[a mean-field microkinetic model on optB88-vdW//rev-vdW-DF2 (worse than guessing on published processes)] thermal atomic layer deposition of ruthenium on the Ru(10-15) surface using Ru(acac)2(CO)2 followed by O2 and then H2, doses: 10 Pa for 2 s then 100 Pa for 10 s then 100 Pa for 10 s, with 5 s purges, acac: acetylacetonate (remark: this model missed its lab check; every site acts as a step edge in the model; the precursor already loosens a ligand as it lands; the model has no sink for the precursor's carbon, so any that stays limits growth; no sign that the precursor is stable): maximum deposition temperature within the ALD window, scanned from 50 to 400 °C = 400 °C
[r²SCAN+rVV10] a free-standing (110) film of 2 cation layers cut from tetragonal (P42/nmc) HfO2, indexed on a 3.6 × 3.6 × 5.2 Å cell, with 2 × (O replaced by 2 F) on each face per 26 Å² cell (remark: not checked against measurements; the film left that phase as it relaxed, and what it became depends on the search; the k-mesh can miss a band edge): average ionization potential of the two surfaces = 7.76 eV, electron affinity averaged over both surfaces = 2.60 eV, calculated band gap Eg (counting any surface states) = 5.2 eV